Calculated properties

## gas-phase dissociative ionization e⁻ + InMe(OH) → In(OH) + CH3⁺ + 2 e⁻
r²SCAN-D4//ωB97X-D3(BJ) results
remark: not checked against measurements
thermochemical threshold energy at 0 K: 10.79 eV

## gas-phase dissociative electron attachment e⁻ + pyrrole → C4H4N⁻ (SMILES C1=C[N]C=C1) + H
PBE0-D3(BJ)//ωB97X-D3(BJ) results
remark: not checked against measurements
thermochemical threshold energy at 0 K: 1.94 eV

## gas-phase dissociative ionization e⁻ + AlMe2(hfac) → AlMe(hfac)⁺ + CH3 + 2 e⁻, hfac: hexafluoroacetylacetonato
ωB97M-V//ωB97X-D3(BJ) results
remark: not checked against measurements
thermochemical threshold energy at 0 K: 9.55 eV

## dissociation of an isolated TaH₂ molecule into TaH and H⁻ upon capture of a free electron
B2GP-PLYP-D3(BJ)//ωB97X-D3(BJ) results
remark: not checked against measurements; a ground state's spin is unsure
thermochemical threshold energy at 0 K: 2.19 eV